{"compound": "InGaZnO₄ in the amorphous phase", "system": "O atom (neighbours Ga at 1.83 Å (which has 4 O), Zn at 2.04 Å (4 O), Zn at 2.11 Å (4 O), In at 2.33 Å (6 O); 2.58 Å from the defect) at interstitial H (charge 0; as H on metal; nearest metals Zn at 1.7 Å, Zn at 2.7 Å, Zn at 2.8 Å, Ga at 2.9 Å and Zn at 3.0 Å)", "method": "LAK on r2SCAN geometries", "remark": "a learned potential made the glass; this form is never the stable one in HSE06", "isotropic hyperfine interaction constant of the ¹⁷O nucleus [MHz]": -26.2, "smallest-magnitude ¹⁷O A-tensor principal component [MHz]": -15.4, "intermediate-magnitude principal value of the ¹⁷O hyperfine tensor [MHz]": -15.7, "¹⁷O hyperfine coupling Azz (largest-magnitude principal value) [MHz]": -47.7}
{"compound": "amorphous Ga-Zn mixed oxide with a molar Ga-to-Zn ratio of 1:2", "system": "O atom (neighbours Ga at 1.86 Å (which has 3 O), Zn at 1.98 Å (4 O), Zn at 2.08 Å (4 O), Zn at 2.17 Å (4 O); 3.55 Å from the defect) at an O vacancy holding one H (charge 0; as H on metal; the missing O was bonded to 4 Zn; nearest metals Zn at 1.7 Å, Zn at 2.0 Å, Zn at 2.3 Å, Zn at 2.7 Å and Zn at 3.2 Å)", "method": "r²SCAN", "remark": "not checked against measurements; a learned potential made the glass; it may ionize in a larger cell; this form is never the stable one in HSE06", "isotropic hyperfine interaction constant of the ¹⁷O nucleus [MHz]": -53.8, "smallest-magnitude ¹⁷O A-tensor principal component [MHz]": -41.6, "intermediate-magnitude principal value of the ¹⁷O hyperfine tensor [MHz]": -41.7, "¹⁷O hyperfine coupling Azz (largest-magnitude principal value) [MHz]": -78.0}
{"compound": "amorphous Ga-Zn mixed oxide with a molar Ga-to-Zn ratio of 1:1", "system": "O atom (neighbours Ga at 1.82 Å (which has 4 O), Ga at 1.89 Å (3 O), Ga at 1.93 Å (5 O); 2.98 Å from the defect) at an O vacancy holding one H (charge 0; as H on metal; the missing O was bonded to 2 Ga and 2 Zn; nearest metals Ga at 1.6 Å, Ga at 1.7 Å, Zn at 2.1 Å, Zn at 2.4 Å and Zn at 2.9 Å)", "method": "r²SCAN", "remark": "not checked against measurements; a learned potential made the glass; this form is never the stable one in HSE06", "isotropic hyperfine interaction constant of the ¹⁷O nucleus [MHz]": -30.1, "smallest-magnitude ¹⁷O A-tensor principal component [MHz]": -22.2, "intermediate-magnitude principal value of the ¹⁷O hyperfine tensor [MHz]": -22.3, "¹⁷O hyperfine coupling Azz (largest-magnitude principal value) [MHz]": -45.8}
{"compound": "a-InGaZnO (In:Ga:Zn = 1:3:2)", "system": "O atom (neighbours Ga at 1.86 Å (which has 3 O), Ga at 1.88 Å (4 O), Zn at 1.96 Å (4 O); 2.74 Å from the defect) at an O vacancy holding one H (charge 0; as H on metal; the missing O was bonded to 1 Ga and 3 Zn; nearest metals Zn at 1.4 Å, Ga at 1.8 Å, Ga at 3.2 Å, Zn at 3.4 Å and Ga at 3.6 Å)", "method": "LAK on r2SCAN geometries", "remark": "not checked against measurements; a learned potential made the glass; this form is never the stable one in HSE06", "isotropic hyperfine interaction constant of the ¹⁷O nucleus [MHz]": -57.7, "smallest-magnitude ¹⁷O A-tensor principal component [MHz]": -46.9, "intermediate-magnitude principal value of the ¹⁷O hyperfine tensor [MHz]": -47.2, "¹⁷O hyperfine coupling Azz (largest-magnitude principal value) [MHz]": -79.1}
{"compound": "amorphous In-Ga-Zn oxide (In:Ga:Zn = 1:3:6)", "system": "O atom (neighbours Ga at 1.87 Å (which has 4 O), Zn at 1.98 Å (4 O), Ga at 2.21 Å (4 O), Zn at 2.21 Å (4 O), Zn at 2.49 Å (5 O); 2.88 Å from the defect) at an O vacancy (charge +1; the missing O was bonded to 1 Ga and 2 Zn; nearest metals Zn at 1.8 Å, Ga at 1.8 Å, Ga at 2.8 Å, Zn at 2.9 Å and Zn at 3.4 Å)", "method": "HSE06 on r2SCAN geometries", "remark": "not checked against measurements; a learned potential made the glass; it may ionize in a larger cell; this form is never the stable one in HSE06", "isotropic hyperfine interaction constant of the ¹⁷O nucleus [MHz]": -70.1, "smallest-magnitude ¹⁷O A-tensor principal component [MHz]": -63.5, "intermediate-magnitude principal value of the ¹⁷O hyperfine tensor [MHz]": -63.8, "¹⁷O hyperfine coupling Azz (largest-magnitude principal value) [MHz]": -83.0}
{"compound": "amorphous Ga-Zn mixed oxide with a molar Ga-to-Zn ratio of 1:5", "system": "O atom (neighbours Zn at 1.89 Å (which has 4 O), Zn at 1.89 Å (3 O), Zn at 1.91 Å (4 O); 3.76 Å from the defect) at an O vacancy (charge +1; the missing O was bonded to 4 Zn; nearest metals Zn at 1.6 Å, Zn at 2.1 Å, Zn at 2.7 Å, Zn at 2.7 Å and Ga at 3.2 Å)", "method": "HSE06 on r2SCAN geometries", "remark": "not checked against measurements; a learned potential made the glass; this form is never the stable one in HSE06", "isotropic hyperfine interaction constant of the ¹⁷O nucleus [MHz]": -26.3, "smallest-magnitude ¹⁷O A-tensor principal component [MHz]": -18.2, "intermediate-magnitude principal value of the ¹⁷O hyperfine tensor [MHz]": -18.9, "¹⁷O hyperfine coupling Azz (largest-magnitude principal value) [MHz]": -41.6}
{"compound": "a-InGaZnO (In:Ga:Zn = 1:2:1)", "system": "O atom (neighbours Ga at 1.86 Å (which has 3 O), Zn at 1.96 Å (4 O), In at 2.17 Å (6 O); 3.42 Å from the defect) at an O vacancy holding one H (charge 0; as H on metal; the missing O was bonded to 2 In and 1 Ga; nearest metals Zn at 1.7 Å, Ga at 1.9 Å, In at 2.4 Å, In at 2.5 Å and In at 3.8 Å)", "method": "LAK on r2SCAN geometries", "remark": "not checked against measurements; a learned potential made the glass; it may ionize in a larger cell; this form is never the stable one in HSE06", "isotropic hyperfine interaction constant of the ¹⁷O nucleus [MHz]": -79.0, "smallest-magnitude ¹⁷O A-tensor principal component [MHz]": -68.0, "intermediate-magnitude principal value of the ¹⁷O hyperfine tensor [MHz]": -68.0, "¹⁷O hyperfine coupling Azz (largest-magnitude principal value) [MHz]": -101}
{"compound": "amorphous Ga-Zn oxide (Ga:Zn = 5:1)", "system": "O atom (neighbours Ga at 1.87 Å (which has 3 O), Ga at 1.88 Å (4 O), Ga at 2.09 Å (5 O); 2.49 Å from the defect) at an O vacancy (charge +1; the missing O was bonded to 3 Ga and 1 Zn; nearest metals Ga at 1.7 Å, Ga at 2.1 Å, Ga at 2.1 Å, Zn at 2.7 Å and Ga at 3.5 Å)", "method": "r²SCAN", "remark": "not checked against measurements; a learned potential made the glass; this form is never the stable one in HSE06", "isotropic hyperfine interaction constant of the ¹⁷O nucleus [MHz]": -57.7, "smallest-magnitude ¹⁷O A-tensor principal component [MHz]": -46.8, "intermediate-magnitude principal value of the ¹⁷O hyperfine tensor [MHz]": -47.0, "¹⁷O hyperfine coupling Azz (largest-magnitude principal value) [MHz]": -79.3}
{"compound": "a-InGaZnO (In:Ga:Zn = 1:1:4)", "system": "O atom (neighbours Zn at 2.02 Å (which has 3 O), In at 2.05 Å (4 O), In at 2.07 Å (5 O); 2.37 Å from the defect) at an O vacancy holding two H (charge +1; as two H on metals; the missing O was bonded to 1 In and 3 Zn; nearest metals Zn at 1.8 Å, Zn at 1.9 Å, Zn at 2.1 Å, In at 2.6 Å and Ga at 3.2 Å)", "method": "LAK on r2SCAN geometries", "remark": "a learned potential made the glass; this form is never the stable one in HSE06", "isotropic hyperfine interaction constant of the ¹⁷O nucleus [MHz]": -50.4, "smallest-magnitude ¹⁷O A-tensor principal component [MHz]": -34.6, "intermediate-magnitude principal value of the ¹⁷O hyperfine tensor [MHz]": -34.8, "¹⁷O hyperfine coupling Azz (largest-magnitude principal value) [MHz]": -81.9}